Hf2S3Te in No. 12, isolated sheet, layer count 1 by HSE06+D3 => theoretical VBM–CBM gap 0.6 eV
Al2MoN4W in No. 156, (11-20) facet, 6.0 Å thick by HSE06 => ionization potential (IP) 4.3 eV
GeHf2Ni4Si3Ti2 in No. 8 by GGA-PBEsol (remark: doubtful) => hole eff. mass (directional harmonic avg.) 0.880 mₑ
scheelite ErO4V, (001) facet, 8.3 Å thick by GGA-PBEsol => largest local spin magnetic moment μ_spin 2.885 μB
CuPd2Ta in No. 139 by rev-vdW-DF2 => cell volume per atom 15 Å3/atom
Br6KNaTe in No. 149, neutral potassium self-interstitial, 27-atom supercell, referenced to the pure elements by r²SCAN => E_form -2.0 eV
MnS6Te2 in No. 12, isolated sheet, layer count 1 by r²SCAN => largest local spin magnetic moment μ_spin 3.030 μB
AsCsZn in No. 12, (010) facet, 8.3 Å thick by r²SCAN => surface energy per unit area 0.4 J/m^2
Sc8Te3Se in Amm2 by r²SCAN => average DOS within approximately ±0.4 eV of the Fermi level 0.822 states/eV per atom, mixing enthalpy with respect to I4/mmm Sc2Te and I4/mmm Sc2Se 14.51 meV atom⁻¹
Pb2SeTe in No. 141, (101) facet, 11.2 Å thick by PET-MAD-S 1.6 (machine-learned potential) => surface energy per unit area 0.2 J/m^2
Br6SnZr in No. 12 by HSE06+D3 => cell volume per atom 35 Å3/atom
Na2RbSe4Ta in No. 121, (100) facet, 3.8 Å thick by r2SCAN+D3(BJ) => CBM depth below vacuum 3.2 eV
BaMg2MnSe4 in No. 11, neutral selenium monovacancy (next to 4 Mg), 32-atom supercell, referenced to the pure elements by PET-OMat-S (machine-learned potential) => E_form 3.0 eV
Mg4VO5 in I4/m, (001) surface, 4.2 Å film by r²SCAN (remark: not the ground state) => surface energy per unit area 1.1 J/m^2
Hf3Zr2TaN6 in P3m1, P substituting for N (site 1 of 6), 4.17% P by r²SCAN => cell parameter a 3.145 Å, lattice parameter c 16.55 Å, mean distance between the dopant and its 6 nearest neighbours 2.401 Å, relative change in volume per atom 2.217 %
Mo2Se5Te3W2 in No. 6, neutral molybdenum antisite on the tungsten site (next to 5 Se and 1 Te), simulation box of 24 atoms by r²SCAN => theoretical largest spacing between adjacent energy levels near the Fermi level 0.921 eV, theoretical energy of the lowest unoccupied state relative to the highest occupied state 0.921 eV
Co2Fe in No. 164, (10-10) facet, 10.2 Å thick by HSE06 => net magnetization 2.3 μ_B/atom
Ti2Se3 in P21/m, neutral Ti vacancy (site 2 of 2), 30-atom cell by HISS => average DOS within approximately ±0.4 eV of the Fermi level 0.285 states/eV per atom
chalcopyrite AgInS2 in No. 122, zirconium-for-indium substitution, 1/8 substitution by HISS => theoretical largest spacing between adjacent energy levels near the Fermi level 1.879 eV, theoretical energy of the lowest unoccupied state relative to the highest occupied state 0.180 eV, total spin moment per cell 1 μB, largest local spin magnetic moment μ_spin 0.532 μB [measured: undoped AgInS2 (tetragonal chalcopyrite, I-42d): band gap = 1.87 eV]
Hf4STe7 in No. 156 by rVV10 => average DOS within approximately ±0.4 eV of the Fermi level 0.239 states/eV per atom, mixing enthalpy with respect to P-3m1 HfS2 and P-3m1 HfTe2 9.384 meV atom⁻¹
IrN3Sr3 in No. 176 by PET-MAD-S 1.6 (machine-learned potential) => cell volume per atom 19 Å3/atom
WTi2IrO8 in Cmm2 by optPBE-vdW => formation energy from the elements -2.4 eV atom⁻¹
La2Cu2Ga in P4/mbm, (101) surface, 7.0 Å film by HSE06 => theoretical VBM–CBM gap 0.0 eV
CaPtP in P213, (110) surface, 8.7 Å film by TASK => average DOS within approximately ±0.2 eV of the Fermi level 0.267 states/eV per atom